Calculated properties

1. LiFeGe2O6 (C2/c): PBE+U a 9.823 Å, b 8.965 Å, unit cell dimension c 5.302 Å, β (conventional cell) 103.7 °
2. PdPt3SiGe3 (Pm): GGA-PBEsol a 5.692 Å, b 3.643 Å, unit cell dimension c 6.095 Å, crystallographic density Dx 12.32 g cm⁻³, mean nearest-neighbour (NN) spacing 2.471 Å, β (conventional cell) 90.09 °
3. PHF2 (P212121): r2SCAN+D3(BJ) a 4.266 Å, b 6.098 Å, unit cell dimension c 7.503 Å, crystallographic density Dx 2.381 g cm⁻³, mean nearest-neighbour (NN) spacing 1.507 Å, minimum distance from H to its nearest neighbors 1.409 Å
4. Ti3Al3C5 (P63/mmc): r²SCAN a 3.213 Å, unit cell dimension c 26.20 Å, crystallographic density Dx 4.035 g cm⁻³, mean nearest-neighbour (NN) spacing 2.052 Å